DFT results

* fluorinated wurtzite ZnO(10-10) slab, 11.9 F per nm², surface Zn atom (bonded to 2 F and 2 O, and to O of the adsorbate; 1.0 Å below the adsorbate-free surface's top heavy atom) beside reacted hexafluoroacetylacetone (enol) (split into C5HF6O2 (on Zn) and H (on O)), areal coverage of 0.75 per square nanometer: PBEsol ΔSCF on r²SCAN+rVV10 geometries (remark: its lab check passed, but had no case like this; the surface is metastable, as it has a lower form; other products may be lower) core-level Zn 2p3/2 binding-energy shift (relative to the substrate's own line) 0.32 eV